DFT results

second transition state in the aqueous oxidation of the Si-H bond of Si(GeH3)(SiH3)2-H (a cluster model of SiGe) by H2O2, 3 further explicit waters, etchant at 1 mol/L, multistep oxidation; at this point: H-O forms, Si-H breaks and O-O breaks by B3LYP-D4/C-PCM -> internuclear distance of the scissile Si–H bond to the leaving group 1.547 Å, imaginary-mode frequency νi (magnitude) 566 cm^-1
monoclinic HfO2 [P21/c], sulfur-on-oxygen substitution neighboring a tin-on-hafnium substitution (SO–SnHf), charge 0, on the O site with 3 Hf at 2.04 to 2.14 Å, atom: Sn with 5 O at 2.01 to 2.20 Å and 1 S at 2.31 Å, part of the defect by PBEsol ΔSCF on r2SCAN geometries (remark: such values missed their lab check, which had only other elements) -> ΔEB(Sn 3d) relative to Sn_Hf (q = 0) -0.22 eV
Cu2O [Pn-3m], Zn on Cu's site, charge -1 by DFT (r2SCAN) -> Q_O (Bader, single atom at r = 3.4 Å from the defect centre) -1.10 e, q_Bader(Cu) averaged over 2 atoms 3.5 Å from the defect center 0.54 e, Q_Cu (Bader, single atom at r = 3.8 Å from the defect centre) 0.55 e
O interstitial at the Σ3 (111)[1-10] symmetric tilt grain boundary in CsCl-type IrAl, areal solute density 1/0.62 nm⁻² by RPBE (remark: not checked against measurements; the fracture surfaces are metastable) -> Rice-Wang strengthening energy per solute atom (positive = strengthening, negative = embrittling), solute left at its as-cleaved site -0.82 eV
boron and gadolinium co-doped zinc blende AlN, 4.17 at.% B and 4.17 at.% Gd on the cation sublattice, relaxed lattice parameters and positions (zero stress), one Al44B2Gd2N48 SQS, no configurational averaging by r2SCAN+rVV10 -> mean net Bader charge of Al 2.49 e, mean net Bader charge of Gd 1.84 e, mean net Bader charge of B 2.15 e, mean net Bader charge of N -2.45 e
wurtzite GaN, lithium-on-gallium substitution neighboring the beryllium interstitial (Li_Ga–Be_i), charge +1, spin 1/2, about Cs symmetry, nucleus: Ga with 4 N at 1.89 to 2.03 Å and 1 Li at 2.28 Å, 2.03 Å from the atom with the most spin by DD-PBE0 on HSE06 geometries (remark: the isotropic part lacks core polarization) -> Fermi contact term for ⁶⁹Ga -89.2 MHz, anisotropic part (A∥ − a_iso)/2 of the ⁶⁹Ga hyperfine interaction 3.70 MHz
SiH3-GeH3 + ClO⁻ reaction in aqueous solution (Si–Ge bond oxidation, SiGe cluster model), oxidation in a single elementary step, 1 molar etchant, 3 more waters included explicitly by B3LYP-D4/C-PCM (remark: this method missed its lab check; only the oxidant's O transfer was searched, and its Cl transfer may be much faster; ωB97M-V's barriers for Ge and SiGe are far above those from measured etch rates) -> Gibbs free energy increase at 25 °C between the two points that define the ωB97M-V barrier 58.1 kJ/mol
TiB2 [P6/mmm], osmium interstitial (Os_i) by RPBE on r2SCAN geometries (remark: not checked against measurements; may not be converged with the cell's size; it pushes an atom of B off its site) -> solution energy of Os relative to bulk Os 11.13 eV